Calculations on O3 adsorbed on bare Re(0001) (coverage 0.95 per nm², intact) with r²SCAN+rVV10 (remark: at best metastable, as a reacted form is lower in r2SCAN+rVV10) yield a surface preparation energy (distortion to the adsorption geometry) of 0.64 eV, a molecular deformation energy on adsorption of 1.05 eV, an interaction term of the adsorption energy, with adsorbate and surface in their deformed geometries of -5.48 eV, a dispersion component of the adsorption energy from the nonlocal correlation functional of -0.22 eV, a change in vibrational zero-point energy (ZPE) due to adsorption of -0.01 eV and a highest adsorbate harmonic frequency of 794 cm⁻¹.
Calculations on W(NtBu)2(NMe2)2 adsorbed on a free monolayer of MoS2, with one top S in 16 missing (coverage 0.72 per nm², intact) with r²SCAN+rVV10 (remark: the gap nearly closes, so it's sensitive to the cell and method) yield a surface preparation energy (distortion to the adsorption geometry) of 0.00 eV, a molecular deformation energy on adsorption of 0.01 eV, an interaction term of the adsorption energy, with adsorbate and surface in their deformed geometries of -0.88 eV and a dispersion component of the adsorption energy from the nonlocal correlation functional of -0.74 eV.